Simulation summary

At the ωB97M-V/SMD//B3LYP-D4 level, HF attack, with H₃O⁺, on the Si-Si bond of Si(OH)F-Si in water, at an edge site of a ten-atom Si cluster capped with H that models a Si(100) surface (associative reaction path, 1 M etchant as a preformed complex, 3 added explicit waters) (remark: this method missed its lab check; the change with temperature is unreliable) shows a maximum Gibbs energy rise from the reactants or any minimum to a later transition state at 80 °C of 92.5 kJ mol⁻¹ and a per-bond log10 TST rate (rate in s⁻¹) for 1 M preassociated etchant at T = 80 °C of -0.8. According to ωB97M-V/SMD//B3LYP-D4, the Sn-O bond-breaking step in wet etching of SnO (modeled by the Sn(OH)-OSnOH cluster) by liquid water (+3 explicit H2O, pure H2O, hydrolysis) (remark: this method missed its lab check; the change with temperature is unreliable; rough, as its top isn't a saddle; the metal has fewer neighbors than in many solids, so may react far more easily than its film; the metal may hold too few waters; ωB97M-V's barriers on metals are below measured ones; forms with a further bridge, which can be much lower, were left out) has a maximum Gibbs energy rise from the reactants or any minimum to a later transition state at 80 °C of 22.6 kJ mol⁻¹, a base-10 logarithm of the per-bond Eyring rate (s⁻¹) in neat water at 80 °C of 9.5, a maximum Gibbs energy rise from the reactants or any minimum to a later transition state at 160 °C of 21.9 kJ mol⁻¹ and a base-10 logarithm of the per-bond Eyring rate (s⁻¹) in neat water at 160 °C of 10.3. At the ωB97M-V/SMD//B3LYP-D4 level, the Si-N cleavage reaction in silicon nitride wet etching by aqueous OH⁻ (model cluster Si(OH)₃-NHSiH₃) (microsolvated by 6 extra waters, 1 mol/L etchant, associative route) (remark: this method missed its lab check; the change with temperature is unreliable; ωB97M-V's Si-N barriers are far below those from measured etch rates) shows a maximum Gibbs energy rise from the reactants or any minimum to a later transition state at 80 °C of 65.3 kJ mol⁻¹ and a log10 of the pseudo-first-order Eyring rate constant per bond in s⁻¹ at 80 °C and 1 mol/L etchant of 3.2. According to ωB97M-V/SMD//B3LYP-D4, aqueous-phase Si–O bond scission by H₃PO₄ + H₃O⁺ in the SiO₂ model cluster SiF₃-OSiH₃ (associative reaction path, 1 M etchant as a preformed complex, 3 added explicit waters) (remark: this method missed its lab check; the change with temperature is unreliable; rough, as its top isn't a saddle) has a maximum Gibbs energy rise from the reactants or any minimum to a later transition state at 80 °C of 71.7 kJ mol⁻¹, a per-bond log10 TST rate (rate in s⁻¹) for 1 M preassociated etchant at T = 80 °C of 2.3, a maximum Gibbs energy rise from the reactants or any minimum to a later transition state at 160 °C of 87.5 kJ mol⁻¹ and a per-bond log10 TST rate (rate in s⁻¹) for 1 M preassociated etchant at T = 160 °C of 2.4. At the ωB97M-V/SMD//B3LYP-D4 level, H₃PO₄-induced B–O bond rupture in aqueous solution for the borosilicate glass model B(OH)₂-OSi(OH)₃ (microsolvated by 4 extra waters, 1 mol/L etchant, associative route) (remark: this method missed its lab check; the change with temperature is unreliable) shows a maximum Gibbs energy rise from the reactants or any minimum to a later transition state at 80 °C of 63.3 kJ mol⁻¹, a log10 of the pseudo-first-order Eyring rate constant per bond in s⁻¹ at 80 °C and 1 mol/L etchant of 3.5, a maximum Gibbs energy rise from the reactants or any minimum to a later transition state at 160 °C of 80.5 kJ mol⁻¹ and a log10 of the pseudo-first-order Eyring rate constant per bond in s⁻¹ at 160 °C and 1 mol/L etchant of 3.3. At the ωB97M-V/SMD//B3LYP-D4 level, the aqueous cleavage of the Al-O bond of Al(OH)2(H2O)-OAl(OH)2(H2O) (a cluster model of Al2O3) by HCl (3 further explicit waters, etchant at 1 mol/L, its parts already together, a path on which the metal first binds the new group) (remark: this method missed its lab check; the change with temperature is unreliable; the vibrations don't confirm a saddle; the metal has fewer neighbors than in many solids, so may react far more easily than its film; the metal may hold too few waters; ωB97M-V's barriers on metals are below measured ones; forms with a further bridge, which can be much lower, were left out) shows a maximum Gibbs energy rise from the reactants or any minimum to a later transition state at 80 °C of 52.3 kJ mol⁻¹ and a per-bond log10 TST rate (rate in s⁻¹) for 1 M preassociated etchant at T = 80 °C of 5.1. According to ωB97M-V/SMD//B3LYP-D4, the aqueous cleavage of the Si-N bond of Si(SiH3)2(NH2)-NHSiH3 (a cluster model of silicon-rich nitride) by water (helped by H3PO4) (microsolvated by 3 extra waters, 1 mol/L etchant, associative route) (remark: this method missed its lab check; the change with temperature is unreliable; probably overstates the barrier, as another protonated group would leave first; ωB97M-V's Si-N barriers are far below those from measured etch rates) has a maximum Gibbs energy rise from the reactants or any minimum to a later transition state at 80 °C of 38.1 kJ mol⁻¹, a log10 of the pseudo-first-order Eyring rate constant per bond in s⁻¹ at 80 °C and 1 mol/L etchant of 7.2, a maximum Gibbs energy rise from the reactants or any minimum to a later transition state at 160 °C of 43.9 kJ mol⁻¹ and a log10 of the pseudo-first-order Eyring rate constant per bond in s⁻¹ at 160 °C and 1 mol/L etchant of 7.7. According to ωB97M-V/SMD//B3LYP-D4, OH⁻-mediated Si–Ge bond scission in the SiGe model cluster SiH₂(GeH₃)-GeH₃ in water (microsolvated by 2 extra waters, 1 mol/L etchant, associative route) (remark: this method missed its lab check; the change with temperature is unreliable; ωB97M-V's barriers for Ge and SiGe are far above those from measured etch rates) has a maximum Gibbs energy rise from the reactants or any minimum to a later transition state at 80 °C of 50.5 kJ mol⁻¹ and a log10 of the pseudo-first-order Eyring rate constant per bond in s⁻¹ at 80 °C and 1 mol/L etchant of 5.4. According to ωB97M-V/SMD//B3LYP-D4, the oxidative attack of aqueous H₂O₂, together with HF, on the Si–Ge bond of the SiGe model cluster SiH(GeH₃)(OH)-GeH₃ (nonconcerted oxidation, 3 additional explicit H₂O, 1 M preformed etchant complex) (remark: this method missed its lab check; the change with temperature is unreliable; ωB97M-V's barriers for Ge and SiGe are far above those from measured etch rates) has a maximum Gibbs energy rise from the reactants or any minimum to a later transition state at 80 °C of 95.9 kJ mol⁻¹ and a per-bond log10 TST rate (rate in s⁻¹) for 1 M preassociated etchant at T = 80 °C of -1.3. At the ωB97M-V/SMD//B3LYP-D4 level, the Si-O bond-breaking step in wet etching of SiO₂ (modeled by the Si(OH)₂F-OSi(OH)₃ cluster) by liquid water (pure water, 2 explicit water molecules added, via the associative pathway) (remark: this method missed its lab check; the change with temperature is unreliable) shows a maximum Gibbs energy rise from the reactants or any minimum to a later transition state at 80 °C of 70.7 kJ mol⁻¹, a base-10 logarithm of the per-bond Eyring rate (s⁻¹) in neat water at 80 °C of 2.4, a maximum Gibbs energy rise from the reactants or any minimum to a later transition state at 160 °C of 87.8 kJ mol⁻¹ and a base-10 logarithm of the per-bond Eyring rate (s⁻¹) in neat water at 160 °C of 2.4. According to ωB97M-V/SMD//B3LYP-D4, H₂PO₄⁻-assisted hydrolysis of the Si–N bond in SiF₃-N(SiH₃)₂ (a silicon nitride cluster model) in aqueous solution (microsolvated by 3 extra waters, 1 mol/L etchant, associative route) (remark: this method missed its lab check; the change with temperature is unreliable; another of the molecules may react from a side branch more easily; another path, with a much lower barrier, may be taken instead; ωB97M-V's Si-N barriers are far below those from measured etch rates) has a maximum Gibbs energy rise from the reactants or any minimum to a later transition state at 80 °C of 44.5 kJ mol⁻¹ and a maximum Gibbs energy rise from the reactants or any minimum to a later transition state at 160 °C of 60.4 kJ mol⁻¹. According to ωB97M-V/SMD//B3LYP-D4, the aqueous cleavage of the Si-O bond of Si(CH=CH2)(CH3)2-OSiH3 (a cluster model of a silylated oxide or low-k film) by HF (microsolvated by 3 extra waters, 1 mol/L etchant, associative route) (remark: this method missed its lab check; the change with temperature is unreliable) has a maximum Gibbs energy rise from the reactants or any minimum to a later transition state at 80 °C of 109.3 kJ mol⁻¹ and a log10 of the pseudo-first-order Eyring rate constant per bond in s⁻¹ at 80 °C and 1 mol/L etchant of -3.3. According to ωB97M-V/SMD//B3LYP-D4, the aqueous cleavage of the Ga-As bond of Ga(OH)2(H2O)-AsH2 (a cluster model of GaAs) by HCl (3 further explicit waters, etchant at 1 mol/L, its parts already together, a path on which the metal first binds the new group) (remark: this method missed its lab check; the change with temperature is unreliable; the metal has fewer neighbors than in many solids, so may react far more easily than its film; the metal may hold too few waters; ωB97M-V's barriers on metals are below measured ones) has a maximum Gibbs energy rise from the reactants or any minimum to a later transition state at 80 °C of 82.8 kJ mol⁻¹ and a per-bond log10 TST rate (rate in s⁻¹) for 1 M preassociated etchant at T = 80 °C of 0.6. At the ωB97M-V/SMD//B3LYP-D4 level, Ge–Si bond scission in aqueous GeH₂(OH)-SiH₃, a molecular model of SiGe, by H2O with the aid of NH₃ (with 3 extra water molecules treated explicitly, 1 mol L⁻¹ etchant, direct pathway involving no adduct) (remark: this method missed its lab check; the change with temperature is unreliable; ωB97M-V's barriers for Ge and SiGe are far above those from measured etch rates) shows a maximum Gibbs energy rise from the reactants or any minimum to a later transition state at 80 °C of 134.9 kJ mol⁻¹ and a log10 of the pseudo-first-order Eyring rate constant per bond in s⁻¹ at 80 °C and 1 mol/L etchant of -7.1. At the ωB97M-V/SMD//B3LYP-D4 level, Ge–Ge oxidation in GeH₂(GeH₃)–GeH₃ (Ge cluster model) by HO₂⁻(aq) (c(etchant) = 1 mol dm⁻³, one-step oxidation, no extra explicit water molecules) (remark: this method missed its lab check; the change with temperature is unreliable; with so few waters the barrier may be far off; ωB97M-V's barriers for Ge and SiGe are far above those from measured etch rates) shows a maximum Gibbs energy rise from the reactants or any minimum to a later transition state at 80 °C of 95.6 kJ mol⁻¹ and a log10 of the pseudo-first-order Eyring rate constant per bond in s⁻¹ at 80 °C and 1 mol/L etchant of -1.3. According to ωB97M-V/SMD//B3LYP-D4, HF₂⁻ attack on Si(SiH₃)₃–Cl (molecular model of silicon after a halogen etch) in water with rupture of the Si–Cl bond (microsolvated by 6 extra waters, 1 mol/L etchant, associative route) (remark: this method missed its lab check; the change with temperature is unreliable; rough, as its top isn't a saddle) has a maximum Gibbs energy rise from the reactants or any minimum to a later transition state at 80 °C of 55.6 kJ mol⁻¹ and a log10 of the pseudo-first-order Eyring rate constant per bond in s⁻¹ at 80 °C and 1 mol/L etchant of 4.6. At the ωB97M-V/SMD//B3LYP-D4 level, HF₂⁻-mediated Si–O bond scission in the SiO₂ model cluster Si(OSiH₃)F₂-OSiH₃ in water (microsolvated by 2 extra waters, 1 mol/L etchant, associative route) (remark: this method missed its lab check; the change with temperature is unreliable) shows a maximum Gibbs energy rise from the reactants or any minimum to a later transition state at 80 °C of 37.3 kJ mol⁻¹ and a log10 of the pseudo-first-order Eyring rate constant per bond in s⁻¹ at 80 °C and 1 mol/L etchant of 7.4. At the ωB97M-V/SMD//B3LYP-D4 level, the aqueous cleavage of the Ti-N bond of Ti(OOH)(OH)2-NHTi(OH)3 (a cluster model of titanium nitride in peroxide) by water (+3 explicit H2O, pure H2O, hydrolysis) (remark: this method missed its lab check; the change with temperature is unreliable; the metal has fewer neighbors than in many solids, so may react far more easily than its film; the metal may hold too few waters; ωB97M-V's barriers on metals are below measured ones; forms with a further bridge, which can be much lower, were left out) shows a maximum Gibbs energy rise from the reactants or any minimum to a later transition state at 80 °C of 26.7 kJ mol⁻¹ and a base-10 logarithm of the per-bond Eyring rate (s⁻¹) in neat water at 80 °C of 8.9. According to ωB97M-V/SMD//B3LYP-D4, the aqueous cleavage of the Hf-O bond of Hf(OH)3-OAl(OH)2(H2O) (a cluster model of doped or mixed HfO2) by water (3 further explicit waters, in pure water, hydrolysis) (remark: this method missed its lab check; the change with temperature is unreliable; the metal has fewer neighbors than in many solids, so may react far more easily than its film; the metal may hold too few waters; ωB97M-V's barriers on metals are below measured ones; forms with a further bridge, which can be much lower, were left out) has a maximum Gibbs energy rise from the reactants or any minimum to a later transition state at 80 °C of 57.3 kJ mol⁻¹, a base-10 logarithm of the per-bond Eyring rate (s⁻¹) in neat water at 80 °C of 4.4, a maximum Gibbs energy rise from the reactants or any minimum to a later transition state at 160 °C of 60.7 kJ mol⁻¹ and a base-10 logarithm of the per-bond Eyring rate (s⁻¹) in neat water at 160 °C of 5.6. According to ωB97M-V/SMD//B3LYP-D4, the Si–Si bond of the Si cluster SiH₂F–SiH₃ oxidized by aqueous CH3C(O)OOH in the presence of HF (nonconcerted oxidation, 3 additional explicit H₂O, 1 M preformed etchant complex) (remark: this method missed its lab check; the change with temperature is unreliable) has a maximum Gibbs energy rise from the reactants or any minimum to a later transition state at 80 °C of 88.4 kJ mol⁻¹ and a per-bond log10 TST rate (rate in s⁻¹) for 1 M preassociated etchant at T = 80 °C of -0.2. At the ωB97M-V/SMD//B3LYP-D4 level, the Si-N cleavage reaction in silicon nitride wet etching by aqueous H₂PO₄⁻ (model cluster Si(NHSiH₃)(OH)₂-NHSiH₃) (microsolvated by 3 extra waters, 1 mol/L etchant, associative route) (remark: this method missed its lab check; the change with temperature is unreliable; ωB97M-V's Si-N barriers are far below those from measured etch rates) shows a maximum Gibbs energy rise from the reactants or any minimum to a later transition state at 80 °C of 67.9 kJ mol⁻¹, a log10 of the pseudo-first-order Eyring rate constant per bond in s⁻¹ at 80 °C and 1 mol/L etchant of 2.8, a maximum Gibbs energy rise from the reactants or any minimum to a later transition state at 160 °C of 85.4 kJ mol⁻¹ and a log10 of the pseudo-first-order Eyring rate constant per bond in s⁻¹ at 160 °C and 1 mol/L etchant of 2.7. At the ωB97M-V/SMD//B3LYP-D4 level, the aqueous oxidation of the Si-C bond of Si(OSiH3)2(OH)-CH3 (a cluster model of a low-k organosilicate) by H2O2 with F⁻ (3 further explicit waters, etchant at 1 mol/L, its parts already together, multistep oxidation) (remark: this method missed its lab check; the change with temperature is unreliable; probably too high, as this functional overestimates saddles with a long O-O bond) shows a maximum Gibbs energy rise from the reactants or any minimum to a later transition state at 80 °C of 175.0 kJ mol⁻¹ and a per-bond log10 TST rate (rate in s⁻¹) for 1 M preassociated etchant at T = 80 °C of -13.0. At the ωB97M-V/SMD//B3LYP-D4 level, the hydrolysis of the Si–F bond in Si(SiH₃)₃–F (a cluster model of halogen-etched silicon) in aqueous solution (pure water, 4 explicit water molecules added, via the associative pathway) (remark: this method missed its lab check; the change with temperature is unreliable) shows a maximum Gibbs energy rise from the reactants or any minimum to a later transition state at 80 °C of 84.9 kJ mol⁻¹, a base-10 logarithm of the per-bond Eyring rate (s⁻¹) in neat water at 80 °C of 0.3, a maximum Gibbs energy rise from the reactants or any minimum to a later transition state at 160 °C of 100.9 kJ mol⁻¹ and a base-10 logarithm of the per-bond Eyring rate (s⁻¹) in neat water at 160 °C of 0.8. At the ωB97M-V/SMD//B3LYP-D4 level, the AcOH-assisted H₂O cleavage of the Si-N bond of SiF₃-N(SiH₃)₂ in water (Si₃N₄ cluster model) (microsolvated by 3 extra waters, 1 mol/L etchant, associative route) (remark: this method missed its lab check; the change with temperature is unreliable; ωB97M-V's Si-N barriers are far below those from measured etch rates) shows a maximum Gibbs energy rise from the reactants or any minimum to a later transition state at 80 °C of 46.3 kJ mol⁻¹ and a log10 of the pseudo-first-order Eyring rate constant per bond in s⁻¹ at 80 °C and 1 mol/L etchant of 6.0. At the ωB97M-V/SMD//B3LYP-D4 level, aqueous hydrolysis of the Si-O bond joining Si(OH)₃ and OSi(CH₃)₃ in a silylated-oxide or low-k-film cluster model, with water as the only reagent (pure water, 3 explicit water molecules added, via the associative pathway) (remark: this method missed its lab check; the change with temperature is unreliable) shows a maximum Gibbs energy rise from the reactants or any minimum to a later transition state at 80 °C of 110.3 kJ mol⁻¹, a base-10 logarithm of the per-bond Eyring rate (s⁻¹) in neat water at 80 °C of -3.5, a maximum Gibbs energy rise from the reactants or any minimum to a later transition state at 160 °C of 127.0 kJ mol⁻¹ and a base-10 logarithm of the per-bond Eyring rate (s⁻¹) in neat water at 160 °C of -2.4. At the ωB97M-V/SMD//B3LYP-D4 level, the combined attack of HF and H₃O⁺ in water that cleaves the Zr–N bond of the oxidized zirconium nitride surface model ZrF₃-NH₂ (3 additional explicit water molecules, 1 M preassociated etchant, incoming ligand binds to the metal first) (remark: this method missed its lab check; the change with temperature is unreliable; the metal has fewer neighbors than in many solids, so may react far more easily than its film; the metal may hold too few waters; ωB97M-V's barriers on metals are below measured ones) shows a maximum Gibbs energy rise from the reactants or any minimum to a later transition state at 80 °C of 52.4 kJ mol⁻¹ and a per-bond log10 TST rate (rate in s⁻¹) for 1 M preassociated etchant at T = 80 °C of 5.1. According to ωB97M-V/SMD//B3LYP-D4, the rupture of the Ge–H bond in GeH₃-H by hydrolysis in aqueous medium with NH₃ as promoter (with 3 extra water molecules treated explicitly, 1 mol L⁻¹ etchant, direct pathway involving no adduct) (remark: this method missed its lab check; the change with temperature is unreliable; ωB97M-V's barriers for Ge and SiGe are far above those from measured etch rates) has a maximum Gibbs energy rise from the reactants or any minimum to a later transition state at 80 °C of 158.8 kJ mol⁻¹ and a log10 of the pseudo-first-order Eyring rate constant per bond in s⁻¹ at 80 °C and 1 mol/L etchant of -10.6. At the ωB97M-V/SMD//B3LYP-D4 level, the rupture of the Si–N linkage of Si(NHSiH₃)₂(NH₂)-NHSiH₃, a molecular model of silicon nitride, by F⁻ together with NH₄⁺ in aqueous medium (associative reaction path, 1 M etchant as a preformed complex, 3 added explicit waters) (remark: this method missed its lab check; the change with temperature is unreliable; probably overstates the barrier, as another protonated group would leave first; ωB97M-V's Si-N barriers are far below those from measured etch rates) shows a maximum Gibbs energy rise from the reactants or any minimum to a later transition state at 80 °C of 58.8 kJ mol⁻¹ and a per-bond log10 TST rate (rate in s⁻¹) for 1 M preassociated etchant at T = 80 °C of 4.2. According to ωB97M-V/SMD//B3LYP-D4, the aqueous cleavage of the Ge-O bond of Ge(OH)3-OGe(OH)3 (a cluster model of GeO2) by water (1 further explicit water, in pure water, associative path) (remark: this method missed its lab check; the change with temperature is unreliable) has a maximum Gibbs energy rise from the reactants or any minimum to a later transition state at 80 °C of 80.9 kJ mol⁻¹, a base-10 logarithm of the per-bond Eyring rate (s⁻¹) in neat water at 80 °C of 0.9, a maximum Gibbs energy rise from the reactants or any minimum to a later transition state at 160 °C of 94.7 kJ mol⁻¹ and a base-10 logarithm of the per-bond Eyring rate (s⁻¹) in neat water at 160 °C of 1.5. According to ωB97M-V/SMD//B3LYP-D4, the silicon nitride wet-etch step in which water, aided by NH₃, cleaves the Si-N bond of the model cluster Si(NHSiH₃)(NH₂)₂-NHSiH₃ in aqueous solution (microsolvated by 3 extra waters, 1 mol/L etchant, associative route) (remark: this method missed its lab check; the change with temperature is unreliable; ωB97M-V's Si-N barriers are far below those from measured etch rates) has a maximum Gibbs energy rise from the reactants or any minimum to a later transition state at 80 °C of 81.8 kJ mol⁻¹ and a log10 of the pseudo-first-order Eyring rate constant per bond in s⁻¹ at 80 °C and 1 mol/L etchant of 0.8. According to ωB97M-V/SMD//B3LYP-D4, aqueous-phase Sn–O bond scission by HF + H₃O⁺ in the SnO model cluster Sn(OH)-OSnOH (3 additional explicit water molecules, 1 M preassociated etchant, incoming ligand binds to the metal first) (remark: this method missed its lab check; the change with temperature is unreliable; rough, as its top isn't a saddle; the metal has fewer neighbors than in many solids, so may react far more easily than its film; the metal may hold too few waters; ωB97M-V's barriers on metals are below measured ones; forms with a further bridge, which can be much lower, were left out) has a maximum Gibbs energy rise from the reactants or any minimum to a later transition state at 80 °C of 37.5 kJ mol⁻¹ and a per-bond log10 TST rate (rate in s⁻¹) for 1 M preassociated etchant at T = 80 °C of 7.3. According to ωB97M-V/SMD//B3LYP-D4, the oxidation of the Al–N bond in the AlN cluster model AlCl₂(H₂O)-NH₂ by H₂O₂ in aqueous solution (3 additional explicit water molecules, 1 M etchant, stepwise oxidation) (remark: this method missed its lab check; the change with temperature is unreliable; B3LYP-D4 and ωB97M-V disagree, so the saddle may be misplaced; probably too high, as this functional overestimates saddles with a long O-O bond; the metal has fewer neighbors than in many solids, so may react far more easily than its film; the metal may hold too few waters; ωB97M-V's barriers on metals are below measured ones) has a maximum Gibbs energy rise from the reactants or any minimum to a later transition state at 80 °C of 170.1 kJ mol⁻¹ and a log10 of the pseudo-first-order Eyring rate constant per bond in s⁻¹ at 80 °C and 1 mol/L etchant of -12.3.